Computed values

Q: What does optB88-vdW give for the (100) surface of Zr2InAl (space group I4/mmm) (8.6 Å film) (remark: doubtful: it includes the strain energy of another functional's geometry)?
A: The surface energy σ is 1.5 J/m².